Simulation summary

crystal	symmetry	theory	remark	result
tetragonal Mn2PtNi	#139	WC	not the ground state	electronic DOS in a window of about ±0.4 eV centered on the Fermi energy 0.637 states/eV per atom; spin polarization near the Fermi level -16.19 %; largest single-site spin moment (m_max) 3.645 μB
rhombohedral VTi3C2N2	#160	revPBE	-	electronic DOS in a window of about ±0.4 eV centered on the Fermi energy 0.405 states/eV per atom
Ru3RhCo2Al6	Cmmm	vdW-DF2	-	electronic DOS in a window of about ±0.4 eV centered on the Fermi energy 0.664 states/eV per atom
hexagonal TaMoS4	#187	PBE+D3(BJ)	-	electronic DOS in a window of about ±0.4 eV centered on the Fermi energy 0.331 states/eV per atom